Simulation summary

| compound | case | method | remark | result |
|---|---|---|---|---|
| Bi at the Σ19(331)[1-10] STGB in fcc Cu | solute on the Cu site 1.8 Å away from the interface plane, boundary area of 1.11 nm² per solute atom | r2SCAN meta-GGA | this method missed its lab check | segregation energy from a substitutional site in bulk Cu (negative if bound) -0.56 eV |
| Sc segregated to the coincidence interface between Cu(111) and Ru(0001) | most compressed Cu site, 0.72 nm² per solute atom, 13:12 surface-cell supercell match, 16.1° in-plane twist, strain of -2.7% and -2.7% applied to Ru | r2SCAN meta-GGA | not checked against measurements; an idealized interface, with no sites tried inside the Ru | segregation energy from a substitutional site in bulk Cu (negative if bound) 0.03 eV |
| Ir segregant at the coincidence interface between Cu(111) and β-Si3N4(0001) | areal solute density 1/0.50 nm⁻², commensurate 9:1 surface cells, θ = 0°, ε(Si3N4) = -0.3%, -0.3% | r2SCAN meta-GGA | not checked against measurements; an idealized interface, with no sites tried inside the Si3N4 | segregation energy from a substitutional site in bulk Cu (negative if bound) (most stable site) -0.31 eV |
| Pd at the coincidence interface of Cu(111) with Ta-terminated rock-salt TaN(111) | substituting for Cu 3.1 Å from the interface plane, one solute atom per 0.72 nm², matched at 13:9 surface cells, rotated by 13.9°, TaN strained by -2.3% and -2.3% | r2SCAN meta-GGA | not checked against measurements; an idealized interface, with no sites tried inside the TaN; the partner has distorted | segregation energy from a substitutional site in bulk Cu (negative if bound) -0.06 eV |
| Cr segregant at the N-terminated Cu(111)/TiN(111) coincidence interface | solute replacing the most compressed Cu atom, one per 0.66 nm², 4:3 surface-cell coincidence, 30° rotation, strain on TiN -2.4% and -2.4% | r2SCAN meta-GGA | not checked against measurements; an idealized interface, with no sites tried inside the TiN; the two sides sheared, so it depends on the coverage | segregation energy from a substitutional site in bulk Cu (negative if bound) -0.09 eV |
| Br at the coincidence interface of Cu(111) with bcc Ta(110) | most compressed Cu site, 0.78 nm² per solute atom, 14:10 surface-cell supercell match, 10.2° in-plane twist, strain of 3.1% and -2.7% applied to Ta | r2SCAN meta-GGA | not checked against measurements; an idealized interface, with no sites tried inside the Ta | segregation energy from a substitutional site in bulk Cu (negative if bound) 0.05 eV |
| Co at the coincidence interface of Cu(111) with O-terminated α-Al2O3(0001) | substituting on the most open Cu site, one solute atom per 0.72 nm², matched at 13:4 surface cells, rotated by 13.9°, Al2O3 strained by -4.2% and -4.2% | r2SCAN meta-GGA | not checked against measurements; an idealized interface, with no sites tried inside the Al2O3; the host has moments that may be an artifact | segregation energy from a substitutional site in bulk Cu (negative if bound) 0.00 eV |